When GaInAsSb (R3m) (under biaxial strain of +1.5% in the (0001) plane) is calculated with PET-OMAD-S (machine-learned potential), the mean atomic volume is 29 Å³/atom.
We ran optB86b-vdW on PbSnGe₂ (P4̄m2) (under biaxial strain of -1% in the (110) plane) and found that its mean atomic volume is 31 Å³/atom.